Calculated properties

TiC [Fm-3m], dissolved Ga, rich limits set by the pure elements or spontaneous vacancies, ignoring other compounds by optB86b-vdW on r²SCAN geometries (remark: not checked against measurements) => activation energy for interstitial diffusion at equilibrium under Ti-rich conditions, referenced to the most stable site 6.45 eV, activation energy for interstitial diffusion at equilibrium under C-rich conditions, referenced to the most stable site 5.59 eV
tantalum carbide [Fm-3m, no. 225], Mg in solid solution, rich limits from the elemental reference phases or the onset of spontaneous vacancy formation, neglecting secondary compound phases by RPBE on r²SCAN geometries (remark: not checked against measurements) => activation energy for interstitial diffusion at equilibrium under Ta-rich conditions, referenced to the most stable site 10.88 eV, activation energy for interstitial diffusion at equilibrium under C-rich conditions, referenced to the most stable site 11.30 eV
dinickel silicide [Pnma, no. 62], In in solid solution, rich limits from the elemental reference phases or the onset of spontaneous vacancy formation, neglecting secondary compound phases by RPBE on r²SCAN geometries (remark: not checked against measurements) => activation energy for interstitial diffusion at equilibrium under Ni-rich conditions, referenced to the most stable site 6.02 eV, activation energy for interstitial diffusion at equilibrium under Si-rich conditions, referenced to the most stable site 4.47 eV
TaN [P-6m2], dissolved Li, rich limits set by the pure elements or spontaneous vacancies, ignoring other compounds by DFT (r2SCAN) (remark: not checked against measurements; a structure wasn't relaxed in its final electronic state) => activation energy for interstitial diffusion at equilibrium under Ta-rich conditions, referenced to the most stable site 6.54 eV, activation energy for interstitial diffusion at equilibrium under N-rich conditions, referenced to the most stable site 9.20 eV
MoN [Pnma], dissolved Pt, rich limits set by the pure elements or spontaneous vacancies, ignoring other compounds by DFT (r2SCAN) (remark: not checked against measurements; the perfect host can distort, which makes this less sure; this route is in doubt) => activation energy for interstitial diffusion at equilibrium under Mo-rich conditions, referenced to the most stable site 6.93 eV, activation energy for interstitial diffusion at equilibrium under N-rich conditions, referenced to the most stable site 7.95 eV
TiSi [Pnma], dissolved Cr, rich limits set by the pure elements or spontaneous vacancies, ignoring other compounds by optB86b-vdW on r²SCAN geometries (remark: not checked against measurements) => activation energy for interstitial diffusion at equilibrium under Ti-rich conditions, referenced to the most stable site 3.79 eV, activation energy for interstitial diffusion at equilibrium under Si-rich conditions, referenced to the most stable site 4.34 eV
molybdenum disilicide [I4/mmm, no. 139], Ga in solid solution, rich limits from the elemental reference phases or the onset of spontaneous vacancy formation, neglecting secondary compound phases by RPBE on r²SCAN geometries (remark: not checked against measurements; may not be converged with the cell's size; this route is in doubt) => activation energy for interstitial diffusion at equilibrium under Mo-rich conditions, referenced to the most stable site 5.97 eV, activation energy for interstitial diffusion at equilibrium under Si-rich conditions, referenced to the most stable site 5.28 eV
IrSi [Pnma], dissolved Cr, rich limits set by the pure elements or spontaneous vacancies, ignoring other compounds by optB86b-vdW on r²SCAN geometries (remark: not checked against measurements) => activation energy for interstitial diffusion at equilibrium under Ir-rich conditions, referenced to the most stable site 2.69 eV, activation energy for interstitial diffusion at equilibrium under Si-rich conditions, referenced to the most stable site 3.99 eV
hafnium [P63/mmc, no. 194], Ni in solid solution by optB86b-vdW on r²SCAN geometries (remark: the same calculation in r2SCAN missed its lab check; this route is in doubt) => equilibrium E_a for interstitial diffusion, from the ground-state site 1.12 eV
MoP [P-6m2], dissolved Na, rich limits set by the pure elements or spontaneous vacancies, ignoring other compounds by DFT (r2SCAN) (remark: not checked against measurements) => activation energy for interstitial diffusion at equilibrium under Mo-rich conditions, referenced to the most stable site 5.92 eV, activation energy for interstitial diffusion at equilibrium under P-rich conditions, referenced to the most stable site 7.33 eV
titanium disilicide [Cmcm, no. 63], Co in solid solution, rich limits from the elemental reference phases or the onset of spontaneous vacancy formation, neglecting secondary compound phases by PBEsol on r²SCAN geometries (remark: not checked against measurements) => activation energy for interstitial diffusion at equilibrium under Ti-rich conditions, referenced to the most stable site 4.46 eV, activation energy for interstitial diffusion at equilibrium under Si-rich conditions, referenced to the most stable site 3.70 eV
tungsten [Pm-3n, no. 223], Si in solid solution by DFT (r2SCAN) (remark: this method missed its lab check) => equilibrium E_a for interstitial diffusion, from the ground-state site 5.38 eV
titanium nitride [Fm-3m, no. 225], In in solid solution, rich limits from the elemental reference phases or the onset of spontaneous vacancy formation, neglecting secondary compound phases by PBEsol on r²SCAN geometries (remark: not checked against measurements) => activation energy for interstitial diffusion at equilibrium under Ti-rich conditions, referenced to the most stable site 10.84 eV, activation energy for interstitial diffusion at equilibrium under N-rich conditions, referenced to the most stable site 13.38 eV
zirconium diboride [P6/mmm, no. 191], Ge in solid solution, rich limits from the elemental reference phases or the onset of spontaneous vacancy formation, neglecting secondary compound phases by PBEsol on r²SCAN geometries (remark: not checked against measurements; may not be converged with the cell's size; this route is in doubt) => activation energy for interstitial diffusion at equilibrium under Zr-rich conditions, referenced to the most stable site 11.74 eV, activation energy for interstitial diffusion at equilibrium under B-rich conditions, referenced to the most stable site 10.27 eV
CoSi2 [Fm-3m], dissolved V, rich limits set by the pure elements or spontaneous vacancies, ignoring other compounds by RPBE on r²SCAN geometries (remark: not checked against measurements) => activation energy for interstitial diffusion at equilibrium under Co-rich conditions, referenced to the most stable site 3.07 eV, activation energy for interstitial diffusion at equilibrium under Si-rich conditions, referenced to the most stable site 3.07 eV
NiSi2 [Fm-3m], dissolved Ti, rich limits set by the pure elements or spontaneous vacancies, ignoring other compounds by PBEsol on r²SCAN geometries (remark: not checked against measurements; this route is in doubt) => activation energy for interstitial diffusion at equilibrium under Ni-rich conditions, referenced to the most stable site 5.20 eV, activation energy for interstitial diffusion at equilibrium under Si-rich conditions, referenced to the most stable site 4.85 eV